r²SCAN on HSE06 geometries predicts that the complex formed by a Si-for-Hf substitution and a Zr-for-Hf substitution in o-hafnium dioxide in Pca2₁ (charge -1, spin 1/2, about C1 symmetry, nucleus: O with 1 Si at 1.68 Å and 2 Hf at 2.17 to 2.22 Å, 1.68 Å from the atom with the most spin) (remark: the electron may be partly the host's own) has a local spin population from Voronoi analysis of 0.063 electrons.

r²SCAN on HSE06 geometries gives the complex formed by a Si antisite on the C site and a C interstitial in 4H-carborundum (4H polytype, charge +1, spin 1/2, on the quasi-cubic site of C, about Cs symmetry, nucleus: Si with 1 C at 1.90 Å and 4 Si at 2.18 to 2.33 Å, part of the defect, 1.9 Å from the atom with the most spin) (remark: this charge is never the stable one) a local spin population from Voronoi analysis of 0.024 electrons.

HSE06 hybrid DFT gives the complex formed by a La-for-Zr substitution and an Y-for-Zr substitution in ordered Hf₀.₅Zr₀.₅O₂ in Pc (polar orthorhombic phase, Hf and Zr in alternate (001) planes, charge -1, spin 1/2, about C1 symmetry, nucleus: Hf with 7 O at 2.03 to 2.26 Å, 2.06 Å from the atom with the most spin) (remark: this charge is never the stable one) a local spin population from Voronoi analysis of -0.013 electrons, a PAW-sphere s spin population of the atom of -0.001 electrons, a N_p↑ − N_p↓ in the atom's PAW sphere of -0.001 electrons and a d-orbital spin population in the atom's PAW sphere of -0.013 electrons.